Simulation summary

- Fe13Co3 in P4/mmm: r²SCAN magnetic moment 2.5 μB per atom